r2SCAN run on N on O's site in amorphous In-Ga-Zn oxide (In:Ga:Zn = 2:3:1), charge -1, as a nitride ion, with N bonded to Ga at 1.87 Å, Ga at 1.94 Å, Zn at 1.99 Å, In at 2.13 Å (remark: a learned potential made the glass) finished: ω_max of the defect (harmonic, host fixed) = 689 cm⁻¹, Bader charge on that N atom = -1.60 e